When Ga₂AlAs₃(010) surface (space group Cm, #8) (18.1 Å thin film) is calculated with GGA-PBEsol, the ionization energy is 5.05 eV.

We ran r²SCAN on zirconium orthogermanate(100) surface (space group C2/m, #12) (16.9 Å thin film) and found that its ionization energy is 7.00 eV.